Calculated properties

RbNa2TaSe4 [I-42m]
functional: r²SCAN+rVV10
effective mass of electrons in the (001) plane: 1.4 m_0
electron m* (∥ c): 0.91 m_0